Calculated properties

Formula	System	Method	Remark	Result
a-InGaZnO4 (cooling rate 3 K/ps)	O atom (bonded to 2 Ga and 1 Zn; 3.11 Å from the defect) at an O vacancy (charge 0; the missing O was bonded to 1 Ga and 3 Zn; nearest metals Ga at 1.6 Å, Zn at 1.8 Å, Zn at 1.8 Å, Zn at 3.1 Å and Ga at 3.4 Å)	LAK on r²SCAN geometries	such values missed their lab check; a learned potential made the glass; the sign means little, as η is near 1	¹⁷O QCC (C_Q) 4.84 MHz
amorphous In-Ga-Zn oxide (In:Ga:Zn = 3:1:1)	O atom (bonded to 2 Ga and 1 Zn at 1.84 to 2.03 Å), defect-free, quenched sample 1	r²SCAN with semicore states	such values missed their lab check; a learned potential made the glass; the sign means little, as η is near 1	¹⁷O QCC (C_Q) 3.67 MHz
In2O3 with an amorphous structure	O atom (bonded to 3 In; 3.70 Å from the defect) at an O vacancy (charge 0; the missing O was bonded to 3 In; nearest metals In at 1.7 Å, In at 2.0 Å, In at 2.6 Å, In at 3.8 Å and In at 3.8 Å)	LAK on r²SCAN geometries	such values missed their lab check; a learned potential made the glass; it may ionize in a larger cell	¹⁷O QCC (C_Q) 4.55 MHz
Ga2O3 with an amorphous structure	O atom (bonded to 3 Ga at 1.84 to 2.01 Å) (the lower in coupling of 2 such), defect-free, quenched sample 3	r²SCAN with semicore states	such values missed their lab check; a learned potential made the glass	¹⁷O QCC (C_Q) 5.08 MHz
a-Ga-Zn-O (cation ratio Ga:Zn = 1:2)	O atom (bonded to 1 Ga and 3 Zn; 2.73 Å from the defect) at interstitial H (charge +1; as a hydroxyl; nearest metals Ga at 2.4 Å, Zn at 2.4 Å, Zn at 2.4 Å, Zn at 2.7 Å and Zn at 2.9 Å)	LAK on r²SCAN geometries	such values missed their lab check; a learned potential made the glass; includes a lasting rearrangement of the glass	¹⁷O QCC (C_Q) 3.39 MHz
a-In-Ga-O (cation ratio In:Ga = 1:5)	O atom (bonded to 3 Ga; 3.16 Å from the defect) at an O vacancy holding one H (charge -1; as H on metal; the missing O was bonded to 3 Ga; nearest metals Ga at 1.8 Å, Ga at 1.9 Å, Ga at 2.2 Å, Ga at 3.3 Å and Ga at 3.9 Å)	HSE06 on r²SCAN geometries	such values missed their lab check; a learned potential made the glass; metals trap two of the electrons, and in HSE06 such forms are almost never as stable as charge +1	¹⁷O QCC (C_Q) -4.71 MHz
a-In–Ga–Zn–O with cation ratio In:Ga:Zn = 2:1:1	O atom (bonded to 3 In at 2.07 to 2.14 Å), defect-free, quenched sample 3	DFT-r2SCAN	such values missed their lab check; a learned potential made the glass	¹⁷O QCC (C_Q) 5.29 MHz; quadrupolar asymmetry parameter ηQ 0.55
a-In–Ga–Zn–O with cation ratio In:Ga:Zn = 1:3:6	O atom (bonded to 1 In, 1 Ga and 1 Zn at 1.83 to 2.13 Å), defect-free, quenched sample 1	DFT-r2SCAN	such values missed their lab check; a learned potential made the glass	¹⁷O QCC (C_Q) 5.91 MHz; quadrupolar asymmetry parameter ηQ 0.88
a-Ga-Zn-O (cation ratio Ga:Zn = 2:1)	O atom (bonded to 2 Ga and 1 Zn at 1.82 to 2.00 Å), defect-free, quenched sample 1	DFT-r2SCAN	such values missed their lab check; a learned potential made the glass	¹⁷O QCC (C_Q) 4.90 MHz; quadrupolar asymmetry parameter ηQ 0.72
amorphous In-Ga oxide (In:Ga = 2:1)	O atom (bonded to 2 In and 1 Ga; 2.83 Å from the defect) (the lower in coupling of 2 such) at an O vacancy (charge 0; the missing O was bonded to 3 In and 1 Ga; nearest metals In at 1.7 Å, In at 2.0 Å, Ga at 2.2 Å, In at 2.7 Å and Ga at 3.3 Å)	LAK on r²SCAN geometries	such values missed their lab check; a learned potential made the glass; includes a lasting rearrangement of the glass	¹⁷O QCC (C_Q) 4.20 MHz
a-In–Ga–Zn–O with cation ratio In:Ga:Zn = 1:3:2	O atom (bonded to 1 In, 1 Ga and 1 Zn; 2.86 Å from the defect) at interstitial H (charge +1; as a hydroxyl; nearest metals Zn at 2.4 Å, Zn at 2.5 Å, In at 2.6 Å, Ga at 2.6 Å and In at 2.7 Å)	LAK on r²SCAN geometries	such values missed their lab check; a learned potential made the glass	¹⁷O QCC (C_Q) 5.00 MHz
a-In-Zn-O (cation ratio In:Zn = 2:1)	O atom (bonded to 3 In and 1 Zn; 3.46 Å from the defect) at interstitial H (charge +1; as a hydroxyl; nearest metals Zn at 2.3 Å, In at 2.6 Å, In at 2.6 Å, Zn at 2.6 Å and In at 2.9 Å)	HSE06 on r²SCAN geometries	such values missed their lab check; a learned potential made the glass	¹⁷O QCC (C_Q) 1.83 MHz
a-In–Ga–Zn–O with cation ratio In:Ga:Zn = 4:2:3	O atom (bonded to 2 In, 1 Ga and 1 Zn; 3.88 Å from the defect) at an O vacancy holding one H (charge -1; as H on metal; the missing O was bonded to 3 In; nearest metals In at 1.4 Å, In at 2.1 Å, In at 2.3 Å, Zn at 2.9 Å and Zn at 3.3 Å)	HSE06 on r²SCAN geometries	such values missed their lab check; a learned potential made the glass; it may ionize in a larger cell; metals trap two of the electrons, and in HSE06 such forms are almost never as stable as charge +1	¹⁷O QCC (C_Q) -3.29 MHz
amorphous In-Ga oxide (In:Ga = 1:1)	O atom (bonded to 1 In and 2 Ga; 3.76 Å from the defect) at an O vacancy (charge +2; the missing O was bonded to 3 In and 1 Ga; nearest metals In at 2.2 Å, Ga at 2.3 Å, In at 2.5 Å, In at 2.6 Å and Ga at 3.8 Å)	DFT-r2SCAN	such values missed their lab check; a learned potential made the glass	¹⁷O QCC (C_Q) 4.71 MHz; quadrupolar asymmetry parameter ηQ 0.54
a-In–Ga–Zn–O with cation ratio In:Ga:Zn = 3:2:1	O atom (bonded to 2 Ga and 1 Zn; 3.10 Å from the defect) at an O vacancy (charge +2; the missing O was bonded to 3 In and 1 Ga; nearest metals Ga at 2.1 Å, In at 2.3 Å, In at 2.4 Å, In at 2.8 Å and Zn at 2.9 Å)	DFT-r2SCAN	such values missed their lab check; a learned potential made the glass; includes a lasting rearrangement of the glass	¹⁷O QCC (C_Q) -3.65 MHz; quadrupolar asymmetry parameter ηQ 0.69
a-In–Ga–Zn–O with cation ratio In:Ga:Zn = 3:1:2	O atom (bonded to 3 In and 1 Zn; 3.48 Å from the defect) at interstitial H (charge +1; as a hydroxyl; nearest metals Zn at 2.5 Å, In at 2.7 Å, Ga at 2.8 Å, Ga at 3.0 Å and In at 3.1 Å)	LAK on r²SCAN geometries	such values missed their lab check; a learned potential made the glass; the structure isn't a minimum in HSE06	¹⁷O QCC (C_Q) 1.46 MHz
a-In–Ga–Zn–O with cation ratio In:Ga:Zn = 2:3:1	O atom (bonded to 2 Ga and 1 Zn; 3.03 Å from the defect) at an O vacancy holding one H (charge +1; as H on metal; the missing O was bonded to 1 In and 2 Ga; nearest metals Ga at 2.0 Å, In at 2.0 Å, Ga at 2.4 Å, Ga at 3.5 Å and Zn at 3.5 Å)	HSE06 on r²SCAN geometries	such values missed their lab check; a learned potential made the glass	¹⁷O QCC (C_Q) 5.56 MHz
amorphous In-Ga-Zn oxide (In:Ga:Zn = 2:2:1)	O atom (bonded to 2 In and 1 Zn at 1.91 to 2.14 Å), defect-free, quenched sample 7	HSE06 on r²SCAN geometries	such values missed their lab check; a learned potential made the glass	¹⁷O QCC (C_Q) 3.26 MHz
a-In–Ga–Zn–O with cation ratio In:Ga:Zn = 2:1:3	O atom (bonded to 3 In and 1 Ga; to 2 In and 1 Ga without the defect; 3.35 Å from the defect) at an O vacancy (charge 0; the missing O was bonded to 1 In, 1 Ga and 2 Zn; nearest metals Zn at 1.7 Å, In at 1.7 Å, Ga at 2.0 Å, Zn at 2.4 Å and Zn at 3.5 Å)	DFT-r2SCAN	such values missed their lab check; a learned potential made the glass; it may ionize in a larger cell; includes a lasting rearrangement of the glass	¹⁷O QCC (C_Q) -2.77 MHz; quadrupolar asymmetry parameter ηQ 0.14
amorphous In-Ga-Zn oxide (In:Ga:Zn = 5:1:6)	O atom (bonded to 3 In and 1 Zn at 2.06 to 2.20 Å), defect-free, quenched sample 2	HSE06 on r²SCAN geometries	such values missed their lab check; a learned potential made the glass	¹⁷O QCC (C_Q) -2.11 MHz
a-In–Ga–Zn–O with cation ratio In:Ga:Zn = 1:2:1	O atom (bonded to 2 In and 2 Zn; 3.00 Å from the defect) at an O vacancy (charge 0; the missing O was bonded to 3 In and 1 Ga; nearest metals In at 1.3 Å, Ga at 2.0 Å, In at 2.4 Å, In at 2.5 Å and Zn at 3.1 Å)	HSE06 on r²SCAN geometries	such values missed their lab check; a learned potential made the glass	¹⁷O QCC (C_Q) -2.05 MHz
amorphous Ga-Zn oxide (Ga:Zn = 1:1)	O atom (bonded to 2 Ga and 2 Zn at 1.87 to 2.26 Å), defect-free, quenched sample 2	r²SCAN with semicore states	such values missed their lab check; a learned potential made the glass	¹⁷O QCC (C_Q) -4.04 MHz